An O atom (bonded to C, and to Hf of the surface) of intact adsorbed acetic acid on hydroxylated (-111) surface of monoclinic HfO$_{2}$ (2.3 terminal OH/nm², 2.3 bridging OH/nm², 2.3 H$_{2}$O/nm²) (coverage 0.76 per nm²) was studied in r2SCAN on r2SCAN+rVV10 geometries (remark: at best metastable, as a reacted form is lower), where its Bader charge of O (ground state) equals -1.27 e, its Bader charge of O (with the core hole, counting its charge) equals -0.73 e and its adsorbate's gain of Bader electrons with the core hole (which overstates the charge transfer) equals 0.16.